{"compound": "CaSn", "space_group": "Cmcm, orthorhombic", "system": "r2SCAN structure, axes c < a < b", "method": "LAK + Boltzmann transport with a constant mean free path", "remark": "not checked against measurements", "orbital magnetoresistance with the field perpendicular to the current (three-axis average, field × mean free path = 100 T nm) [%]": 0.66, "orbital magnetoresistance with the field perpendicular to the current (three-axis average, field × mean free path = 1000 T nm) [%]": 26, "longitudinal orbital MR ratio [ρ(B) − ρ(0)]/ρ(0) at Bℓ = 100 T nm, three-axis mean [%]": 0.17, "longitudinal orbital MR ratio [ρ(B) − ρ(0)]/ρ(0) at Bℓ = 1000 T nm, three-axis mean [%]": 4.8}
{"compound": "LaB6", "space_group": "Pm-3m", "system": "r2SCAN structure", "method": "HSE06 + Boltzmann transport with a constant mean free path", "remark": "not checked against measurements", "orbital magnetoresistance with the field perpendicular to the current (three-axis average, field × mean free path = 100 T nm) [%]": 1.2, "orbital magnetoresistance with the field perpendicular to the current (three-axis average, field × mean free path = 1000 T nm) [%]": 11, "longitudinal orbital MR ratio [ρ(B) − ρ(0)]/ρ(0) at Bℓ = 100 T nm, three-axis mean [%]": 1.3, "longitudinal orbital MR ratio [ρ(B) − ρ(0)]/ρ(0) at Bℓ = 1000 T nm, three-axis mean [%]": 11}
{"compound": "ThCr2Si2-type SrCo2Si2", "space_group": "I4/mmm", "system": "r2SCAN structure", "method": "LAK + Boltzmann transport with a constant mean free path", "remark": "not checked against measurements", "orbital magnetoresistance with the field perpendicular to the current (three-axis average, field × mean free path = 100 T nm) [%]": 0.29, "orbital magnetoresistance with the field perpendicular to the current (three-axis average, field × mean free path = 1000 T nm) [%]": 10, "longitudinal orbital MR ratio [ρ(B) − ρ(0)]/ρ(0) at Bℓ = 100 T nm, three-axis mean [%]": 0.054, "longitudinal orbital MR ratio [ρ(B) − ρ(0)]/ρ(0) at Bℓ = 1000 T nm, three-axis mean [%]": 1.4}
{"compound": "SrNi5P3", "space_group": "Cmcm, orthorhombic", "system": "r2SCAN structure, axes a < c < b", "method": "r²SCAN with spin–orbit coupling + Boltzmann transport with a constant mean free path", "remark": "not checked against measurements", "orbital magnetoresistance with the field perpendicular to the current (three-axis average, field × mean free path = 100 T nm) [%]": 2.4, "orbital magnetoresistance with the field perpendicular to the current (three-axis average, field × mean free path = 1000 T nm) [%]": 61, "longitudinal orbital MR ratio [ρ(B) − ρ(0)]/ρ(0) at Bℓ = 100 T nm, three-axis mean [%]": 1.0, "longitudinal orbital MR ratio [ρ(B) − ρ(0)]/ρ(0) at Bℓ = 1000 T nm, three-axis mean [%]": 15}
{"compound": "Sr3Al2Ge2", "space_group": "Immm, orthorhombic", "system": "r2SCAN structure, axes a < b < c", "method": "r²SCAN with spin–orbit coupling + Boltzmann transport with a constant mean free path", "remark": "not checked against measurements", "orbital magnetoresistance with the field perpendicular to the current (three-axis average, field × mean free path = 100 T nm) [%]": 0.51, "orbital magnetoresistance with the field perpendicular to the current (three-axis average, field × mean free path = 1000 T nm) [%]": 29, "longitudinal orbital MR ratio [ρ(B) − ρ(0)]/ρ(0) at Bℓ = 100 T nm, three-axis mean [%]": 0.19, "longitudinal orbital MR ratio [ρ(B) − ρ(0)]/ρ(0) at Bℓ = 1000 T nm, three-axis mean [%]": 8.4}
{"compound": "Co4SnSb12", "space_group": "Im-3, cubic", "system": "r2SCAN structure", "method": "PBEsol + Boltzmann transport with a constant mean free path", "remark": "not checked against measurements", "orbital magnetoresistance with the field perpendicular to the current (three-axis average, field × mean free path = 100 T nm) [%]": 4.3, "orbital magnetoresistance with the field perpendicular to the current (three-axis average, field × mean free path = 1000 T nm) [%]": 72, "longitudinal orbital MR ratio [ρ(B) − ρ(0)]/ρ(0) at Bℓ = 100 T nm, three-axis mean [%]": 2.0, "longitudinal orbital MR ratio [ρ(B) − ρ(0)]/ρ(0) at Bℓ = 1000 T nm, three-axis mean [%]": 20}
{"compound": "ZrNiP2", "space_group": "P4/nmm, tetragonal", "system": "r2SCAN structure", "method": "LAK + Boltzmann transport with a constant mean free path", "remark": "not checked against measurements", "orbital magnetoresistance with the field perpendicular to the current (three-axis average, field × mean free path = 100 T nm) [%]": 2.8, "orbital magnetoresistance with the field perpendicular to the current (three-axis average, field × mean free path = 1000 T nm) [%]": 75, "longitudinal orbital MR ratio [ρ(B) − ρ(0)]/ρ(0) at Bℓ = 100 T nm, three-axis mean [%]": 1.7, "longitudinal orbital MR ratio [ρ(B) − ρ(0)]/ρ(0) at Bℓ = 1000 T nm, three-axis mean [%]": 21}
{"compound": "hexagonal NbB2", "system": "r2SCAN structure", "method": "r²SCAN with spin–orbit coupling + Boltzmann transport with a constant mean free path", "remark": "not checked against measurements", "orbital magnetoresistance with the field perpendicular to the current (three-axis average, field × mean free path = 100 T nm) [%]": 0.97, "orbital magnetoresistance with the field perpendicular to the current (three-axis average, field × mean free path = 1000 T nm) [%]": 24, "longitudinal orbital MR ratio [ρ(B) − ρ(0)]/ρ(0) at Bℓ = 100 T nm, three-axis mean [%]": 0.37, "longitudinal orbital MR ratio [ρ(B) − ρ(0)]/ρ(0) at Bℓ = 1000 T nm, three-axis mean [%]": 13}
{"compound": "Nb5Pd4As4", "space_group": "I4/m, tetragonal", "system": "r2SCAN structure", "method": "LAK + Boltzmann transport with a constant mean free path", "remark": "not checked against measurements", "orbital magnetoresistance with the field perpendicular to the current (three-axis average, field × mean free path = 100 T nm) [%]": 2.2, "orbital magnetoresistance with the field perpendicular to the current (three-axis average, field × mean free path = 1000 T nm) [%]": 63, "longitudinal orbital MR ratio [ρ(B) − ρ(0)]/ρ(0) at Bℓ = 100 T nm, three-axis mean [%]": 0.86, "longitudinal orbital MR ratio [ρ(B) − ρ(0)]/ρ(0) at Bℓ = 1000 T nm, three-axis mean [%]": 20}
{"compound": "Mg5Tl2", "space_group": "Ibam", "system": "r2SCAN structure, axes c < a < b", "method": "LAK + Boltzmann transport with a constant mean free path", "remark": "not checked against measurements", "orbital magnetoresistance with the field perpendicular to the current (three-axis average, field × mean free path = 100 T nm) [%]": 5.0, "orbital magnetoresistance with the field perpendicular to the current (three-axis average, field × mean free path = 1000 T nm) [%]": 81, "longitudinal orbital MR ratio [ρ(B) − ρ(0)]/ρ(0) at Bℓ = 100 T nm, three-axis mean [%]": 2.7, "longitudinal orbital MR ratio [ρ(B) − ρ(0)]/ρ(0) at Bℓ = 1000 T nm, three-axis mean [%]": 31}
{"compound": "Al5W", "space_group": "P6322", "system": "r2SCAN structure", "method": "HSE06 + Boltzmann transport with a constant mean free path", "remark": "not checked against measurements", "orbital magnetoresistance with the field perpendicular to the current (three-axis average, field × mean free path = 100 T nm) [%]": 0.65, "orbital magnetoresistance with the field perpendicular to the current (three-axis average, field × mean free path = 1000 T nm) [%]": 21, "longitudinal orbital MR ratio [ρ(B) − ρ(0)]/ρ(0) at Bℓ = 100 T nm, three-axis mean [%]": 0.17, "longitudinal orbital MR ratio [ρ(B) − ρ(0)]/ρ(0) at Bℓ = 1000 T nm, three-axis mean [%]": 6.4}
{"compound": "KHg2", "space_group": "Imma, orthorhombic", "system": "r2SCAN structure, axes a < b < c", "method": "PBEsol + Boltzmann transport with a constant mean free path", "remark": "not checked against measurements", "orbital magnetoresistance with the field perpendicular to the current (three-axis average, field × mean free path = 100 T nm) [%]": 1.9, "orbital magnetoresistance with the field perpendicular to the current (three-axis average, field × mean free path = 1000 T nm) [%]": 44, "longitudinal orbital MR ratio [ρ(B) − ρ(0)]/ρ(0) at Bℓ = 100 T nm, three-axis mean [%]": 1.6, "longitudinal orbital MR ratio [ρ(B) − ρ(0)]/ρ(0) at Bℓ = 1000 T nm, three-axis mean [%]": 26}